Simulation summary

MACE-MPA-0 (machine-learned potential) run on MoRu4Ti5 in P4/mmm finished: V/N = 15 Å3/atom
PBEsol run on GeO8SiSn2 in Imm2 finished: V/N = 10 Å3/atom
PET-MAD-S 1.6 (machine-learned potential) run on Ge2LaPd5 in C2/m finished: V/N = 18 Å3/atom
AM05 run on Cu2HgS2SiTe2 in Fmm2 finished: V/N = 23 Å3/atom
PBEsol run on MgCd3S2Te2 in Cm finished: V/N = 29 Å3/atom
r2SCAN run on BaSrAg2Sb2Se6 in Pm finished: V/N = 28 Å3/atom
r2SCAN run on GaMnNiV in F-43m finished: V/N = 12 Å3/atom
PBEsol run on CrWOs6 in P-3m1 finished: V/N = 14 Å3/atom
r2SCAN run on AlAu4Ti4Tl3 in P-43m finished: V/N = 21 Å3/atom
PBEsol run on ordered FeSi0.5Ge0.5 in P21 finished: V/N = 11 Å3/atom
r2SCAN run on ScSe2Tl in R-3m finished: V/N = 26 Å3/atom
r2SCAN+SOC run on Ag3GaSr in I4mm finished: V/N = 23 Å3/atom